DFT results

CoGeS4 (space group C2/m)
functional: r2SCAN+rVV10
crystallographic density D_x: 3.46 g/cm^3
ΔE vs. competing phases: 88 meV/atom
cohesive energy per atom: 3.92 eV/atom

Sc3MgPtP5 (space group R3m, no. 160)
functional: r2SCAN+rVV10
net magnetization: 0.00 μB/atom

TaNb3Be4B4 (space group Pmm2), (015) surface
functional: DFT (r2SCAN)
surface energy σ: 3.71 J/m²

Cu2MgIn2S5 (space group Cm)
functional: DFT (r2SCAN)
net magnetization: 0.00 μB/atom

Sn2GeO6 (space group P4_2/mnm, no. 136)
functional: r2SCAN+rVV10
crystallographic density D_x: 6.79 g/cm^3
ΔE vs. competing phases: 27 meV/atom
cohesive energy per atom: 5.03 eV/atom

Ba4CoS5 (space group P4/mmm, no. 123)
functional: DFT (r2SCAN)
net magnetization: 0.00 μB/atom

Nb2SiO7 (space group P-1)
functional: r2SCAN+rVV10
volume: 12.7 Å³ per atom

AlTi3S6 (space group P-1, no. 2)
functional: DFT (r2SCAN)
volume: 17.9 Å³ per atom

Ti3Mn3Ge2Si (space group P-62m, no. 189), double counting: fixed, kelvin: 600
functional: PBEsol+DMFT at 600 K with a fixed double counting
minimum of the magnetic-ion character at the VBM and at the CBM (DMFT, 0 if gapless or if the gap is set by a wide band): 0.00 %

NaCoMn2S4 (space group Pmn2_1, no. 31), (010) surface
functional: DFT (r2SCAN)
surface energy σ: 0.36 J/m²

GeV2Se5 (space group R-3m, no. 166)
functional: r2SCAN+rVV10
remark: the magnetic order is undecided
net magnetization: 0.49 μB/atom

Zn2WO4 (space group C222_1, no. 20)
functional: r2SCAN+U
crystallographic density D_x: 8.03 g/cm^3
ΔE vs. competing phases: 74 meV/atom

Co3Si5 (space group R-3m)
functional: DFT (r2SCAN)
shear modulus of elasticity: 106 GPa
Young's modulus (Y): 272 GPa

V4CrB4 (space group I4/mmm, no. 139)
functional: DFT (r2SCAN)
B_0: 266 GPa

NiScAlS4 (space group Cmc2_1, no. 36)
functional: r2SCAN+rVV10
volume: 18.8 Å³ per atom

Ta4Si3 (space group I-43d, no. 220), (211) surface
functional: DFT (r2SCAN)
surface energy σ: 2.06 J/m²

Fe12BP5 (space group P-62m, no. 189)
functional: DFT (r2SCAN)
ΔH_f: -0.29 eV/atom

YPdGe (space group Imm2)
functional: DFT (r2SCAN)
B_0: 105 GPa

CdAlGeAs3 (space group C2, no. 5)
functional: r2SCAN+rVV10
crystallographic density D_x: 5.01 g/cm^3
ΔE vs. competing phases: 22 meV/atom
cohesive energy per atom: 3.32 eV/atom

NaCa6Ni3O12 (space group C2, no. 5)
functional: r2SCAN+U
crystallographic density D_x: 4.17 g/cm^3

Ti4Fe4Rh3Sn4 (space group P-43m, no. 215)
functional: DFT (r2SCAN)
maximum local moment m_max: 2.31 μB
μ_0M: 0.13 T
Fermi-level spin polarization magnitude: 13 %
energetic preference for ferromagnetism over the lowest-lying alternative ordering: -44 meV per magnetic atom

AgC2Sb (space group P-1, no. 2)
functional: r2SCAN+rVV10
ΔH_f: 0.05 eV/atom

SnSbTe (space group R-3m, no. 166)
functional: r2SCAN+rVV10
B_0: 29 GPa

Tc3Mn2C (space group P4132)
functional: DFT (r2SCAN)
maximum local moment m_max: 3.36 μB
μ_0M: 0.00 T
Fermi-level spin polarization magnitude: 0.00 %
energetic preference for ferromagnetism over the lowest-lying alternative ordering: -252 meV per magnetic atom

Cu3ZrO4 (space group P1, no. 1)
functional: DFT (r2SCAN)
maximum local moment m_max: 0.60 μB
μ_0M: 0.02 T
Fermi-level spin polarization magnitude: 2 %
energetic preference for ferromagnetism over the lowest-lying alternative ordering: -36 meV per magnetic atom

P2O2Te (space group Pna2_1, no. 33)
functional: r2SCAN+rVV10
ΔH_f: -1.11 eV/atom

CuTiO2 (space group Pmm2, no. 25)
functional: r2SCAN+U
net magnetization: 0.00 μB/atom

Lu8Cu4Mn3FeO20 (space group Pm, no. 6)
functional: r2SCAN+U
ΔH_f: -2.83 eV/atom

Co3NiPt4 (space group P4/mmm), (201) surface
functional: DFT (r2SCAN)
surface energy σ: 1.78 J/m²

Fe2ScVO6 (space group R3)
functional: r2SCAN+U
crystallographic density D_x: 4.79 g/cm^3

NaBi2VO6 (space group Cc)
functional: G₀W₀@r2SCAN (with r2SCAN's spin-orbit coupling added)
calculated direct bandgap E_g,dir (G0W0 with SOC): 4.25 eV
calculated minimum direct gap minus fundamental gap from G0W0 with spin-orbit coupling: 0.09 eV

MnNi4 (space group I4/m, no. 87)
functional: DFT (r2SCAN)
net magnetization: 1.29 μB/atom
expt.: Ni0.8Mn0.2 (alloy): saturation moment per atom 0.43 μB (96 K, at elevated temperature, not extrapolated to 0 K, magnetization)